* Ni4PdSc (F-43m), -1.5% [110] uniaxial strain: DFT (LDA) density of states within about 0.2 eV of the Fermi level 1.169 states/eV per atom, energy relative to the unstrained cell 2.231 meV/atom, uniaxial stress, positive in tension -4.125 GPa
* Ga5PAs2Sb2 (Imm2): hybrid DFT (HSE06) computed smallest direct gap 0.816 eV
* ordered MgVI1.5Br2.5 (Cm): rVV10 (remark: not the ground state; doubtful) electron effective mass 2.32 m_e
* Zr2Pt2GaSb (I-42d), at 1 GPa: SCAN0 computed band gap 2.27 eV